{"formula": "Si-I", "case": "Al–Ga complex (AlSi–GaSi), charge -1, spin 1/2, about C3v symmetry, nucleus: Si with 4 Si at 2.35 to 2.36 Å, 5.83 Å from the atom with the most spin, mean of 3 alike", "xc": "HSE06", "remark": "the isotropic part lacks core polarization", "weakest principal silicon-29 hyperfine coupling [MHz]": -7.33, "intermediate-magnitude principal value of the ²⁹Si hyperfine tensor [MHz]": -7.65, "²⁹Si principal hyperfine coupling constant of largest magnitude [MHz]": -12.7}